{"compound": "Sr2SeAt2", "space_group": "P-3m1", "method": "r²SCAN + SOC", "bandgap (r2SCAN, SOC included) [eV]": 2.19}
{"compound": "V2TeSe3", "space_group": "P-6m2", "method": "r²SCAN+rVV10", "μ_Te [μB]": -0.08}
{"compound": "Cu3TaSe3S", "space_group": "R3m", "method": "DFT-r2SCAN", "zz component of the Cu electric-field-gradient tensor in its principal axis system [×10²¹ V/m²]": -1.50, "ηQ(Cu)": 0.13, "magnitude of e²qQ/h at the Cu site [MHz]": 8.00, "highest-frequency Cu NQR line [MHz]": 4.01, "zz component of the Ta electric-field-gradient tensor in its principal axis system [×10²¹ V/m²]": -2.51, "ηQ(Ta)": 0.00}
{"compound": "FeCoGe4", "space_group": "Cmmm", "method": "DFT-r2SCAN", "reflectance at 450 nm [%]": 50, "reflectance at 550 nm [%]": 47, "reflectance at 633 nm [%]": 45, "reflectance at 650 nm [%]": 45}
{"compound": "DyNi4Si", "space_group": "Cmmm", "method": "DFT-r2SCAN", "mean Bader atomic volume of dysprosium [Å^3]": 14.9, "mean Bader atomic volume of nickel [Å^3]": 12.8, "mean Bader atomic volume of silicon [Å^3]": 13.1}
{"compound": "PdPtCuAl", "space_group": "F-43m", "method": "DFT-r2SCAN", "imaginary part of the interband dielectric function at 3 eV": 8.4, "imaginary part of the interband dielectric function at 5 eV": 5.0}
{"compound": "Sr2ZnRhO6", "space_group": "I4/m", "method": "DFT-r2SCAN", "elastic constant C16 [GPa]": 5.0}
{"compound": "Mn(H2PO4)2·2H2O", "space_group": "P21/c", "method": "r²SCAN+U+rVV10", "mean Bader atomic volume of manganese [Å^3]": 10.2, "mean Bader atomic volume of hydrogen [Å^3]": 1.4, "mean Bader atomic volume of phosphorus [Å^3]": 2.8, "mean Bader atomic volume of oxygen [Å^3]": 16.4}
{"compound": "CsCd2", "space_group": "Imma", "method": "DFT-r2SCAN", "volume [Å^3/atom]": 37.1}
{"compound": "K2SrNpF8", "space_group": "Pmmm", "method": "DFT-r2SCAN", "μ_Np [μB]": 2.60}
{"compound": "Ba3SiO", "space_group": "Pm-3m", "method": "r²SCAN+rVV10", "absorptance averaged over the solar spectrum in the opaque limit [%]": 62, "T_vis of a 10 nm film [%]": 38, "average interband dielectric loss factor ε″ over the 800–2500 nm band": 12}
{"compound": "NaAlVF6", "space_group": "P-31c", "method": "r²SCAN+U", "formation energy relative to the convex hull [meV per atom]": 16, "density [g/cm^3]": 3.24}
{"compound": "HfZr3Au2", "space_group": "P4mm", "method": "DFT-r2SCAN", "closest Hf–Au contact distance [Å]": 2.91, "closest Zr–Au contact distance [Å]": 2.98}
{"compound": "LaMnInSe3", "space_group": "Cmcm", "method": "r²SCAN+rVV10 shifted to the HSE06 gap", "calculated absorption edge offset above Eg [eV]": 0.24, "threshold energy for direct absorption of 10 per micrometer [eV]": 2.68, "direct absorption coefficient at 589 nm [per μm]": 0.11, "ideal solar conversion efficiency of a 0.5 micron thick PV cell without phonon-assisted absorption [%]": 16.5}
{"compound": "BaMg11Zn", "space_group": "C2/m", "method": "DFT-r2SCAN", "imaginary part of the interband dielectric function at 3 eV": 4.7, "imaginary part of the interband dielectric function at 5 eV": 1.1}
{"compound": "K2PbHfTe4", "space_group": "P2/m", "method": "r²SCAN+rVV10", "volume [Å^3/atom]": 34.5}
{"compound": "Rb3NaTh3S8", "space_group": "R-3m", "method": "r²SCAN+rVV10", "closest Th–S contact distance [Å]": 2.77, "closest Na–S contact distance [Å]": 2.93, "closest Rb–S contact distance [Å]": 3.31}
{"compound": "NpAm2O6", "space_group": "P-3m1", "method": "r²SCAN+U", "μ0M [T]": 1.28, "P(EF) [%]": 100}
{"compound": "K2HgSiTe4", "space_group": "I-42m", "method": "r²SCAN+rVV10", "calculated E_gap [eV]": 0.97}
{"compound": "BaSn2GeBr8", "space_group": "P2/m", "method": "r²SCAN+rVV10", "me* [m_e]": 0.70}
{"compound": "Zr4SnAsN2", "space_group": "P-6m2", "method": "DFT-r2SCAN", "formation energy per atom [eV atom⁻¹]": -1.37}
{"compound": "SrAg2P4O12", "space_group": "P4/nbm", "method": "DFT-r2SCAN", "elastic constant C11 [GPa]": 114, "elastic constant C12 [GPa]": 60.6, "elastic constant C13 [GPa]": 56.8, "elastic constant C33 [GPa]": 113, "elastic constant C44 [GPa]": 26.7, "elastic constant C66 [GPa]": 43.9}
{"compound": "MnNi4Pt", "space_group": "F-43m", "method": "DFT-r2SCAN", "lightness in the CIE L*a*b* color space": 82, "a* coordinate in CIELAB color space": 4, "CIE b*": 2, "colour coordinate C* (CIELAB)": 4}
{"compound": "Pb2As3O6Cl", "space_group": "Pnma", "method": "r²SCAN+rVV10", "formation energy relative to the convex hull [meV per atom]": 0.0, "atomisation energy per atom [eV atom⁻¹]": 4.22, "density [g/cm^3]": 6.08, "SOC-corrected formation energy [eV atom⁻¹]": -1.346}